Calculated properties

hexagonal Cu2OSe in P-6m2 by MACE-MPA-0 (machine-learned potential) => energy of formation -0.18 eV/atom
tetragonal HfNbZrTiO8 in I-4, (001) biaxial strain, ε = +1.2% by PBE (remark: doubtful) => density of states within about 0.4 eV of the Fermi level 0.343 states/eV per atom, spin polarisation near the Fermi level 30.16 %, energy relative to the unstrained cell 4.166 meV/atom
tetragonal Pb2TiSnO6 in P4mm by LDA => lattice constant a 5.578 Å, lattice constant c 4.111 Å, density 8.788 g/cm³, mean distance to the nearest neighbour 2.036 Å
orthorhombic ordered Sn0.5Si0.25Ge0.25O2 in Pmmm by r2SCAN+rVV10 => calculated band gap 1.73 eV